DFT results

Ta2OsB2(212) surface (space group P4/mnc) was studied in r2SCAN, where its surface formation energy equals 2.98 J/m2.

LiNbO3-type ZnTiO3 (space group R3c) was studied in r2SCAN, where its E_form equals -2.64 eV atom⁻¹. Experiment gives ZnTiO3 (R-3) a formation enthalpy of -309.1 kcal/mol (298 K).

Within r²SCAN+U, LiCrMo2O8 (space group P-1) is found to have a theoretical density of 4.03 g/cm³ and a decomposition energy ΔEd (compound minus competing phases) of 0 meV/atom.

Within RPBE, Ba6Ru3O14(01-11) surface (space group P3) (remark: relaxed again to a c axis 11% longer than its try's) is found to have an E_ads(H) from RPBE of -0.54 eV.